First-principles data

CaZn$_{2}$As$_{2}$ (P$\bar{3}$m1), Zn$_{\mathrm{As}}$
functional: r²SCAN with HSE06 band edges
transition level above valence band (+1/0): 0.32 eV
transition level below conduction band (+1/0): 0.97 eV
transition level above valence band (0/-1): 0.56 eV
transition level below conduction band (0/-1): 0.72 eV
transition level above valence band (-1/-2): 0.93 eV
transition level below conduction band (-1/-2): 0.36 eV

Sr$_{3}$B$_{2}$S$_{6}$ (C2/c), v$_{\mathrm{S}}$, Wyckoff site 8f, x = 0.07, y = 0.2, z = 0.93
functional: r²SCAN with HSE06 band edges
transition level above valence band (+2/+1): 1.61 eV
transition level below conduction band (+2/+1): 1.69 eV
transition level above valence band (+1/0): 1.96 eV
transition level below conduction band (+1/0): 1.34 eV
transition level above valence band (0/-1): 3.14 eV
transition level below conduction band (0/-1): 0.16 eV

Sr$_{2}$NbN$_{3}$ (C2/c), Sr$_{\mathrm{i}}$
functional: HSE06
remark: further charges may be stable
transition level above valence band (+2/+1): 2.33 eV
transition level below conduction band (+2/+1): 1.03 eV
transition level above valence band (+1/0): 2.60 eV
transition level below conduction band (+1/0): 0.76 eV

delafossite copper gallium oxide (R$\bar{3}$m), H$_{\mathrm{i}}$
functional: HSE06
transition level above valence band (+1/0): 0.69 eV
transition level below conduction band (+1/0): 1.76 eV
transition level above valence band (0/-1): 2.18 eV
transition level below conduction band (0/-1): 0.27 eV

Mg$_{2}$(SeO$_{3}$)F$_{2}$ (Pnma), F$_{\mathrm{O}}$, Wyckoff site 4c, atomic coordinates 0.16, 0.25, 0.1
functional: DD-RSH-CAM
transition level above valence band (+1/0): 3.56 eV
transition level below conduction band (+1/0): 5.57 eV
transition level above valence band (0/-1): 5.67 eV
transition level below conduction band (0/-1): 3.46 eV

BiInS$_{3}$ (Pnma), v$_{\mathrm{Bi}}$
functional: HSE06
remark: further charges may be stable
transition level above valence band (+3/+1): 0.63 eV
transition level below conduction band (+3/+1): 1.55 eV
transition level above valence band (+1/-3): 1.41 eV
transition level below conduction band (+1/-3): 0.77 eV

NaCdAs (Pnma), C$_{\mathrm{As}}$
functional: r²SCAN with HSE06 band edges
transition level above valence band (0/-1): 0.04 eV
transition level below conduction band (0/-1): 0.19 eV

Ag$_{2}$CdSnSe$_{2}$S$_{2}$ (Fmm2), Sb$_{\mathrm{Sn}}$
functional: HSE06
transition level above valence band (+1/0): 0.80 eV
transition level below conduction band (+1/0): 0.10 eV

ordered Hf$_{0.5}$Zr$_{0.5}$O$_{2}$ (Pc), La$_{\mathrm{Hf}}$-Y$_{\mathrm{Hf}}$ complex, alloy in an ordered configuration
functional: r²SCAN
transition level above valence band (0/-2): 0.36 eV

CsBa2Ta3O10 (P4/mmm), Ba on Cs's site
functional: HSE06
transition level above valence band (+1/0): 3.38 eV
transition level below conduction band (+1/0): 0.00 eV

yttrium sesquiselenide (Y$_{2}$Se$_{3}$) (Fddd), v$_{\mathrm{Se}}$, at (0.37, 0.12, 0.12) on a 16e lattice site
functional: HSE06
remark: further charges may be stable
transition level above valence band (+2/+1): 1.54 eV
transition level below conduction band (+2/+1): 0.53 eV

Mg$_{2}$ZnP$_{2}$ (P3m1), O$_{\mathrm{P}}$, Wyckoff position 1c at (2/3, 1/3, 0.13)
functional: HSE06
transition level above valence band (+1/-1): 1.50 eV
transition level below conduction band (+1/-1): 0.15 eV

ScAlTeO6 (P-31c), N on O's site
functional: HSE06
transition level above valence band (+3/+2): 0.89 eV
transition level below conduction band (+3/+2): 4.41 eV
transition level above valence band (0/-1): 2.88 eV
transition level below conduction band (0/-1): 2.41 eV

ordered AgIn$_{0.5}$Al$_{0.5}$O$_{2}$ (P$\bar{3}$m1), H$_{\mathrm{i}}$
functional: r²SCAN with HSE06 band edges
transition level above valence band (+1/0): 1.99 eV
transition level below conduction band (+1/0): 0.06 eV

Ba6Te3SeS2 (C2/m), F on Se's site
functional: HSE06
transition level above valence band (+1/0): 2.31 eV
transition level below conduction band (+1/0): 0.04 eV

o-hafnia (Pca2$_{1}$), F$_{\mathrm{O}}$-La$_{\mathrm{Hf}}$ complex
functional: PBE0
remark: the host may rearrange around F_O–La_Hf(+2)
transition level above valence band (+2/+1): 0.84 eV

Mg$_{3}$Si$_{6}$P$_{8}$ (P4$_{3}$32), v$_{\mathrm{Mg}}$, Wyckoff site 8c, atomic coordinates 0.49, 0.49, 0.49
functional: HSE06
remark: further charges may be stable
transition level above valence band (0/-1): 0.82 eV
transition level below conduction band (0/-1): 1.87 eV
transition level above valence band (-1/-2): 1.10 eV
transition level below conduction band (-1/-2): 1.59 eV

α-quartz silicon dioxide (P3$_{2}$21), B$_{\mathrm{Si}}$-P$_{\mathrm{Si}}$ complex
functional: PBE0
transition level above valence band (+1/0): 1.12 eV

Li$_{3}$Zn$_{2}$SbO$_{6}$ (C2/m), Co$_{\mathrm{Zn}}$
functional: DD-RSH-CAM
transition level above valence band (+2/+1): 1.09 eV
transition level below conduction band (+2/+1): 5.26 eV
transition level above valence band (+1/0): 1.41 eV
transition level below conduction band (+1/0): 4.94 eV

hexagonal lanthana (P$\bar{3}$m1), Ge$_{\mathrm{La}}$-v$_{\mathrm{La}}$ complex
functional: r²SCAN
remark: the host may rearrange around Ge_La–v_La(-4); Ge_La–v_La(-4) may not be converged; Ge_La–v_La can rearrange into a lower defect
transition level above valence band (-2/-4): 3.05 eV

BaGeSi3O9 (P-6c2), Pr on Ba's site
functional: HSE06
remark: 4f levels left out
transition level above valence band (+1/0): 4.74 eV
transition level below conduction band (+1/0): 1.26 eV
transition level above valence band (0/-1): 4.86 eV
transition level below conduction band (0/-1): 1.14 eV

brannerite-type zinc metavanadate, N$_{\mathrm{O}}$, 4i Wyckoff site with reduced coordinates (0.35, 0, 0.89)
functional: r²SCAN with HSE06 band edges
transition level above valence band (+3/+2): 1.57 eV
transition level below conduction band (+3/+2): 2.25 eV

wurtzite-stannite Cu$_{2}$HgGeS$_{4}$ (Pmn2$_{1}$), La$_{\mathrm{Hg}}$
functional: r²SCAN with HSE06 band edges
transition level above valence band (+1/0): 1.18 eV
transition level below conduction band (+1/0): 0.01 eV

Ba$_{2}$P$_{2}$TeO$_{9}$ (P$\bar{1}$), K$_{\mathrm{Ba}}$, 2i Wyckoff site with reduced coordinates (0.37, 0.81, 0.42)
functional: r²SCAN with HSE06 band edges
remark: further charges may be stable
transition level above valence band (0/-1): 1.49 eV
transition level below conduction band (0/-1): 3.67 eV